Calculated properties

- Si(110) surface with each topmost Si atom capped by one hydrogen atom, reaction Si-H* + SiH3Me → Si-SiH2Me* + H2 (SiH3Me = methylsilane), 1.25 nm² cell: HSE06-D3(BJ)//r2SCAN+rVV10 (remark: r2SCAN+rVV10 missed its lab check on barriers; a lower path may exist) reaction barrier from the adsorbed state 2.45 eV, ΔE_TS (vs. separated reactants) 2.17 eV
- pristine Mo(110), reaction Si(nBu)(OH)3 → C4H11O3Si* + H* (by O-H scission; Si(nBu)(OH)3 = butyltrihydroxysilane), 1.12 nm² cell: optB88-vdW//r2SCAN+rVV10 (remark: r2SCAN+rVV10 missed its lab check on barriers) reaction barrier from the adsorbed state 0.38 eV, ΔE_TS (vs. separated reactants) -1.36 eV
- α-cristobalite SiO₂(101) with a surface F concentration of 4.9 × 10¹⁴ atoms/cm², etch step (*O)3SiF + CHF3(g) → (*O)2SiF2 + *OCHF2 (CHF3 breaking the Si-O back bond), 1.63 nm² cell: rev-vdW-DF2//r2SCAN+rVV10 (remark: r2SCAN+rVV10 missed its lab check on barriers) activation energy E_a with respect to the adsorbed reactant state 2.68 eV, transition state energy E_TS referenced to the free reactants 2.48 eV, reverse barrier 1.90 eV, overall energy barrier (largest rise from any state to a later one) 2.68 eV
- otherwise hydrogen-covered silicon (001)-(2×1) surface, reaction SiH4(g) → SiH3* + H* (dissociative adsorption; SiH3 goes to the Ge atom and H to the Si atom) at the two atoms of one dimer (bare Si and bare Ge), 2.36 nm² cell: RPBE//r2SCAN+rVV10 (remark: r2SCAN+rVV10 missed its lab check on barriers) energy barrier measured from the adsorbed state 0.37 eV, relative energy of the transition state (zero = separated reactants) 0.42 eV, reverse barrier 1.90 eV, overall energy barrier (largest rise from any state to a later one) 0.42 eV
- amorphous Al₂O₃ (7.2 OH per nm²) with Mo(NtBu)2(NMe2)2 chemisorbed at a surface O-H site as O-Mo(NtBu)2(NMe2)* after loss of one dimethylamine molecule, reaction Mo(NtBu)2(NMe2)* + H2 → MoH(NtBu)(NHtBu)(NMe2)*, 2.22 nm² cell: HSE06-D3(BJ)//r2SCAN+rVV10 (remark: not checked against measurements; one patch of a glass that a learned potential made; the precursor's own reaction is doubtful; the slab has a lower form) reaction barrier from the adsorbed state 1.83 eV, ΔE_TS (vs. separated reactants) 1.73 eV, ΔE_rxn (separated reactants → adsorbed products) 0.11 eV
- non-crystalline Si₃N₄ with 4.3 surface NH₂ and 4.3 surface NH per square nanometer, reaction N-H* + Ru(EtCp)(dmpd) → N-Ru(EtCp)* + Hdmpd (Ru(EtCp)(dmpd) = (2,4-dimethylpentadienyl)(ethylcyclopentadienyl)ruthenium) at a full inhibitor layer of acetylacetone (enol) (bound by Hacac + NH2* → C5H7O2* + NH3; 3.4 per nm²), less one molecule per cell,, 1.16 nm² cell: optB88-vdW//r2SCAN+rVV10 (remark: not checked against measurements; a higher saddle may lie on the way; crowded by its periodic images; from a constrained structure, not a true saddle; its edge-sharing tetrahedra may be unusually reactive; one patch of a glass that a learned potential made; the constraint may raise the top; the slab has a lower form) reaction barrier from the adsorbed state 2.83 eV
- pristine W(110), reaction SiPh(OMe)3 → C9H13O3Si* + H* (by C-H scission; SiPh(OMe)3 = trimethoxy(phenyl)silane), 1.13 nm² cell: rev-vdW-DF2//r2SCAN+rVV10 (remark: r2SCAN+rVV10 missed its lab check on barriers; crowded by its periodic images) reaction barrier from the adsorbed state 0.87 eV, ΔE_TS (vs. separated reactants) -3.17 eV
- pristine Cu(111), reaction Hhfac → hfac* + H* (by O-H scission; Hhfac = hexafluoroacetylacetone (enol)), 0.88 nm² cell: rev-vdW-DF2//r2SCAN+rVV10 (remark: r2SCAN+rVV10 missed its lab check on barriers) reaction barrier from the adsorbed state 0.52 eV, ΔE_TS (vs. separated reactants) 0.40 eV
- hydroxylated monoclinic HfO₂(-111) with 2.3 terminal and 2.3 bridging OH/nm², reaction O-H* + SiMe3(OEt) → O-SiMe3* + EtOH (first ligand exchange), 1.31 nm² cell: rev-vdW-DF2//r2SCAN+rVV10 (remark: r2SCAN+rVV10 missed its lab check on barriers; a higher saddle may lie on the way; other bonds change too) activation energy from an intermediate 0.80 eV, relative energy of the transition state (zero = separated reactants) -0.29 eV, reverse barrier relative to an intermediate state 0.69 eV, overall activation energy, largest rise from any state to a later one, with desorption included 0.89 eV
- clean (100) surface of TiN, reaction Ru(chd)(CO)3 → RuC9H8O3* (in which its C bonds to the surface's N; Ru(chd)(CO)3 = tricarbonyl(1,3-cyclohexadiene)ruthenium), 1.16 nm² cell: optB88-vdW//r2SCAN+rVV10 (remark: r2SCAN+rVV10 missed its lab check on barriers; a structure isn't fully relaxed) reaction barrier from the adsorbed state 0.86 eV, ΔE_TS (vs. separated reactants) -0.48 eV
- bare Ru(0001), reaction Hacac → acac* + H* (by O-H scission; Hacac = acetylacetone (enol)), 1.01 nm² cell: RPBE//r2SCAN+rVV10 (remark: r2SCAN+rVV10 missed its lab check on barriers) reaction barrier from the adsorbed state 0.67 eV, ΔE_TS (vs. separated reactants) 1.11 eV